First-principles data

Formula, Space group, Case, Method, Minimum optical phonon frequency ω_min at the Γ point (imaginary modes negative) [1/cm]
Pt3Ni3Zn2, "Pmmm, no. 47", -, SevenNet-0 (machine-learned potential), 70.10
ordered Si0.5Sn0.5, "P63mc, no. 186", "ε_biax = +3% in the (0001) plane, all other strains zero", GGA-PBEsol, 49.28